First-principles data

Crystal	Symmetry	Case	Functional	Remark	Result
lanthanum disilicide (LaSi<sub>2</sub>)	I4<sub>1</sub>/amd	stoichiometric composition	PBEsol + transition-state theory with r2SCAN vibrations	the same calculation in r2SCAN missed its lab check on diffusion in compounds; leaves out a mechanism that could be faster; a lower path may exist	E<sub>a</sub> of Si net-transport diffusivity (not tracer) at 300 °C, ⊥ c 1.34 eV; log10 D of Si (D in cm²/s, net transport, not tracer) at 100 °C, perpendicular to the c axis -19.6; log10 D of Si (D in cm²/s, net transport, not tracer) at 300 °C, perpendicular to the c axis -13.4; log10 D of Si (D in cm²/s, net transport, not tracer) at 400 °C, perpendicular to the c axis -11.6
zirconium monosilicide (ZrSi)	Cmcm	off-stoichiometric, +0.2 at.% Si	PBEsol + transition-state theory with r2SCAN vibrations	the same calculation in r2SCAN missed its lab check on diffusion in compounds; a lower path may exist	local Arrhenius slope −k<sub>B</sub> ∂ln D/∂(1/T) at 300 °C for net-transport, non-tracer D of Si along c 3.49 eV; log10 D_Si (cm²/s) at 100 °C, ∥ c, net transport, not tracer -53.2; log10 D_Si (cm²/s) at 300 °C, ∥ c, net transport, not tracer -36.8; log10 D_Si (cm²/s) at 400 °C, ∥ c, net transport, not tracer -32.2
niobium disilicide (NbSi<sub>2</sub>)	P6<sub>2</sub>22	off-stoichiometric, +0.2 at.% Si	r2SCAN + transition-state theory with r2SCAN vibrations	this method missed its lab check on diffusion in compounds; a lower path may exist	local Arrhenius slope −k<sub>B</sub> ∂ln D/∂(1/T) at 300 °C for net-transport, non-tracer D of Si along c 2.64 eV; log10 D_Si (cm²/s) at 100 °C, ∥ c, net transport, not tracer -37.3; log10 D_Si (cm²/s) at 300 °C, ∥ c, net transport, not tracer -24.8; log10 D_Si (cm²/s) at 400 °C, ∥ c, net transport, not tracer -21.3; D<sub>0</sub>,c(Si), net-transport diffusivity, not tracer 0.03 cm²/s; c-axis diffusion activation volume of Si for net transport, not tracer diffusion 0.02 atomic volumes
tantalum disilicide (TaSi<sub>2</sub>)	P6<sub>2</sub>22	off-stoichiometric, +0.2 at.% Ta	PBEsol + transition-state theory with r2SCAN vibrations	the same calculation in r2SCAN missed its lab check on diffusion in compounds; a lower path may exist	E<sub>a</sub> of Si net-transport diffusivity (not tracer) at 300 °C, ⊥ c 1.64 eV; log10 D of Si (D in cm²/s, net transport, not tracer) at 100 °C, perpendicular to the c axis -25.1; log10 D of Si (D in cm²/s, net transport, not tracer) at 300 °C, perpendicular to the c axis -17.4; log10 D of Si (D in cm²/s, net transport, not tracer) at 400 °C, perpendicular to the c axis -15.2
ditantalum silicide (Ta<sub>2</sub>Si)	I4/mcm	off-stoichiometric, +0.2 at.% Ta	PBEsol + transition-state theory with r2SCAN vibrations	the same calculation in r2SCAN missed its lab check on diffusion in compounds; a lower path may exist	local Arrhenius slope −k<sub>B</sub> ∂ln D/∂(1/T) at 300 °C for net-transport, non-tracer D of Si along c 1.93 eV; log10 D_Si (cm²/s) at 100 °C, ∥ c, net transport, not tracer -28.8; log10 D_Si (cm²/s) at 300 °C, ∥ c, net transport, not tracer -19.7; log10 D_Si (cm²/s) at 400 °C, ∥ c, net transport, not tracer -17.2
nickel monosilicide (NiSi)	Pnma	off-stoichiometric, +0.2 at.% Si	RPBE + transition-state theory with r2SCAN vibrations	the same calculation in r2SCAN missed its lab check on diffusion in compounds; a lower path may exist	-d ln D/d(1/k<sub>BT</sub>) at 300 °C, D being the net-transport (not tracer) diffusivity of Si along a 1.99 eV; log₁₀(D<sub>a</sub> / cm² s⁻¹) for net Si transport at 100 °C (non-tracer) -31.7; log₁₀(D<sub>a</sub> / cm² s⁻¹) for net Si transport at 300 °C (non-tracer) -22.2; log₁₀(D<sub>a</sub> / cm² s⁻¹) for net Si transport at 400 °C (non-tracer) -19.6
vanadium disilicide (VSi<sub>2</sub>)	P6<sub>2</sub>22	off-stoichiometric, +0.2 at.% Si	RPBE + transition-state theory with r2SCAN vibrations	the same calculation in r2SCAN missed its lab check on diffusion in compounds; leaves out a mechanism that could be faster; a lower path may exist	local Arrhenius slope −k<sub>B</sub> ∂ln D/∂(1/T) at 300 °C for net-transport, non-tracer D of Si along c 3.57 eV; log10 D_Si (cm²/s) at 100 °C, ∥ c, net transport, not tracer -47.6; log10 D_Si (cm²/s) at 300 °C, ∥ c, net transport, not tracer -30.7; log10 D_Si (cm²/s) at 400 °C, ∥ c, net transport, not tracer -26.1
dizirconium silicide (Zr<sub>2</sub>Si)	I4/mcm	stoichiometric composition	r2SCAN + transition-state theory with r2SCAN vibrations	this method missed its lab check on diffusion in compounds; a lower path may exist	local Arrhenius slope −k<sub>B</sub> ∂ln D/∂(1/T) at 300 °C for net-transport, non-tracer D of Si along c 4.12 eV; log10 D_Si (cm²/s) at 100 °C, ∥ c, net transport, not tracer -55.8; log10 D_Si (cm²/s) at 300 °C, ∥ c, net transport, not tracer -36.4; log10 D_Si (cm²/s) at 400 °C, ∥ c, net transport, not tracer -31.0; D<sub>0</sub>,c(Si), net-transport diffusivity, not tracer 0.7 cm²/s; c-axis diffusion activation volume of Si for net transport, not tracer diffusion 0.53 atomic volumes
palladium monosilicide (PdSi)	Pnma	stoichiometric composition	r2SCAN + transition-state theory with r2SCAN vibrations	this method missed its lab check on diffusion in compounds; a lower path may exist	local Arrhenius slope −k<sub>B</sub> ∂ln D/∂(1/T) at 300 °C for net-transport, non-tracer D of Si along c 1.92 eV; log10 D_Si (cm²/s) at 100 °C, ∥ c, net transport, not tracer -27.1; log10 D_Si (cm²/s) at 300 °C, ∥ c, net transport, not tracer -18.1; log10 D_Si (cm²/s) at 400 °C, ∥ c, net transport, not tracer -15.5; D<sub>0</sub>,c(Si), net-transport diffusivity, not tracer 0.06 cm²/s; c-axis diffusion activation volume of Si for net transport, not tracer diffusion 0.91 atomic volumes
Rh<sub>2</sub>Si	Pnma	stoichiometric composition	RPBE + transition-state theory with r2SCAN vibrations	the same calculation in r2SCAN missed its lab check on diffusion in compounds; a lower path may exist	E<sub>a</sub> of the net-transport (non-tracer) diffusivity of Si along b at 300 °C 3.56 eV; log₁₀ of the b-axis Si diffusivity for net mass transport (not the tracer diffusivity) in cm²/s at 100 °C -48.5; log₁₀ of the b-axis Si diffusivity for net mass transport (not the tracer diffusivity) in cm²/s at 300 °C -31.7; log₁₀ of the b-axis Si diffusivity for net mass transport (not the tracer diffusivity) in cm²/s at 400 °C -27.1
zirconium disilicide (ZrSi<sub>2</sub>)	Cmcm	off-stoichiometric, +0.2 at.% Zr	RPBE + transition-state theory with r2SCAN vibrations	the same calculation in r2SCAN missed its lab check on diffusion in compounds; a lower path may exist	E<sub>a</sub> of the net-transport (non-tracer) diffusivity of Si along b at 300 °C 1.51 eV; log₁₀ of the b-axis Si diffusivity for net mass transport (not the tracer diffusivity) in cm²/s at 100 °C -23.3; log₁₀ of the b-axis Si diffusivity for net mass transport (not the tracer diffusivity) in cm²/s at 300 °C -16.2; log₁₀ of the b-axis Si diffusivity for net mass transport (not the tracer diffusivity) in cm²/s at 400 °C -14.2
OsSi	Pm-3m	stoichiometric crystal	PBEsol + transition-state theory with r2SCAN vibrations	the same calculation in r2SCAN missed its lab check on diffusion in compounds; a lower path may exist	-d ln D/d(1/k<sub>BT</sub>) at 300 °C, D being the net-transport (not tracer) diffusivity of Si 3.31 eV; base-10 logarithm of the net-transport diffusion coefficient of silicon, as distinct from its tracer value, in cm²/s at 100 °C -45.6; base-10 logarithm of the net-transport diffusion coefficient of silicon, as distinct from its tracer value, in cm²/s at 300 °C -30.0; base-10 logarithm of the net-transport diffusion coefficient of silicon, as distinct from its tracer value, in cm²/s at 400 °C -25.7
Hf2Si	I4/mcm	0.2 at.% excess Si	RPBE + transition-state theory with r2SCAN vibrations	the same calculation in r2SCAN missed its lab check on diffusion in compounds; a lower path may exist	E<sub>a</sub> of Si net-transport diffusivity (not tracer) at 300 °C, ⊥ c 4.23 eV; log10 D of Si (D in cm²/s, net transport, not tracer) at 100 °C, perpendicular to the c axis -58.7; log10 D of Si (D in cm²/s, net transport, not tracer) at 300 °C, perpendicular to the c axis -38.8; log10 D of Si (D in cm²/s, net transport, not tracer) at 400 °C, perpendicular to the c axis -33.3
CaSi	Cmcm	0.2 at.% excess Si	PBEsol + transition-state theory with r2SCAN vibrations	the same calculation in r2SCAN missed its lab check on diffusion in compounds; a lower path may exist	local Arrhenius slope −k<sub>B</sub> ∂ln D/∂(1/T) at 300 °C for net-transport, non-tracer D of Si along c 1.56 eV; log10 D_Si (cm²/s) at 100 °C, ∥ c, net transport, not tracer -22.1; log10 D_Si (cm²/s) at 300 °C, ∥ c, net transport, not tracer -15.5; log10 D_Si (cm²/s) at 400 °C, ∥ c, net transport, not tracer -13.4
iridium monosilicide (IrSi)	Pnma	off-stoichiometric, +0.2 at.% Si	r2SCAN + transition-state theory with r2SCAN vibrations	this method missed its lab check on diffusion in compounds; the perfect crystal would probably distort at 0 K; a lower path may exist; the crystal distorts easily, so it may depend on the cell; may not be converged with the cell's size	-d ln D/d(1/k<sub>BT</sub>) at 300 °C, D being the net-transport (not tracer) diffusivity of Si along a 2.69 eV; log₁₀(D<sub>a</sub> / cm² s⁻¹) for net Si transport at 100 °C (non-tracer) -38.1; log₁₀(D<sub>a</sub> / cm² s⁻¹) for net Si transport at 300 °C (non-tracer) -25.4; log₁₀(D<sub>a</sub> / cm² s⁻¹) for net Si transport at 400 °C (non-tracer) -21.9; a-axis diffusion prefactor D<sub>0</sub> for net transport of silicon, not tracer 0.02 cm²/s; activation volume for net-transport (non-tracer) diffusion of Si along the a axis 0.31 atomic volumes